Calculated properties

- monoclinic Mg2Zn3SeS4 (Cm), bands: hse06, direction: fastest, kelvin: 300, field: 100, length: 50: ensemble Monte Carlo (on r2SCAN's valleys corrected by HSE06) peak electron drift velocity 1.84 10⁷ cm/s, E-field to attain 90% of max. electron velocity 67 kV/cm, threshold field E_th for peak electron velocity 90 kV/cm, relative decrease in electron velocity between the peak-velocity field and twice that field 26 %, drift velocity of electrons in an electric field of 100 kV/cm 1.81 10⁷ cm/s, average carrier energy for electrons under a 100 kV/cm applied field 0.406 eV
- Ag2InGaO4 (P-3m1): ensemble Monte Carlo (on r2SCAN's valleys corrected by HSE06) (remark: still rising where the simulation ends) peak electron drift velocity 2.29 10⁷ cm/s
- tetragonal Cu2BeGeS4 (I-4), bands: hse06, direction: fastest, kelvin: 300, field: 100, length: 50: ensemble Monte Carlo (on r2SCAN's valleys corrected by HSE06) peak electron drift velocity 0.821 10⁷ cm/s, E-field to attain 90% of max. electron velocity 86 kV/cm, relative decrease in electron velocity between the peak-velocity field and twice that field 10 %, drift velocity of electrons in an electric field of 100 kV/cm 0.78 10⁷ cm/s, average carrier energy for electrons under a 100 kV/cm applied field 0.083 eV, transient electron drift velocity averaged over the initial 50 nm at 100 kV/cm 0.77 10⁷ cm/s
- monoclinic Cs2SiS3 (C2/m), bands: hse06, direction: fastest, kelvin: 300, field: 100, length: 50, mass: 0.335, alpha: 0.5: ensemble Monte Carlo (on r2SCAN's valleys corrected by HSE06, with an input set by hand) (remark: with an input chosen by hand, still rising where the simulation ends) peak electron drift velocity 0.89 10⁷ cm/s
- tetragonal cadmium diarsenide (I4122), bands: hse06, direction: fastest, kelvin: 300, field: 100, length: 50, height: 0.31: ensemble Monte Carlo (on r2SCAN's valleys corrected by HSE06, with an input set by hand) (remark: with an input chosen by hand, still rising where the simulation ends) peak electron drift velocity 0.74 10⁷ cm/s
- double perovskite Sr2ZnMoO6 (I4/m), bands: hse06, direction: fastest, kelvin: 300, field: 300, length: 50, deformation: 0.5: ensemble Monte Carlo (on r2SCAN's valleys corrected by HSE06, with an input set by hand) (remark: with an input chosen by hand, with imaginary phonons left out, with couplings borrowed from higher states) peak electron drift velocity 0.79 10⁷ cm/s, E-field to attain 90% of max. electron velocity 1300 kV/cm, drift velocity of electrons in an electric field of 300 kV/cm 0.40 10⁷ cm/s, average carrier energy for electrons under a 300 kV/cm applied field 0.056 eV, transient electron drift velocity averaged over the initial 50 nm at 300 kV/cm 0.40 10⁷ cm/s, electron mobility parallel to the electric field (Monte Carlo) 20 cm² V⁻¹ s⁻¹
- orthorhombic K2PdP2 (Cmcm): ensemble Monte Carlo (on r2SCAN's valleys corrected by HSE06) (remark: still rising where the simulation ends) peak electron drift velocity 0.43 10⁷ cm/s
- tetragonal MgCdZn2S4 (I-4), bands: hse06, direction: fastest, kelvin: 300, field: 100, length: 50: ensemble Monte Carlo (on r2SCAN's valleys corrected by HSE06) peak electron drift velocity 1.90 10⁷ cm/s, E-field to attain 90% of max. electron velocity 70 kV/cm, threshold field E_th for peak electron velocity 92 kV/cm, relative decrease in electron velocity between the peak-velocity field and twice that field 33 %, drift velocity of electrons in an electric field of 100 kV/cm 1.88 10⁷ cm/s, average carrier energy for electrons under a 100 kV/cm applied field 0.527 eV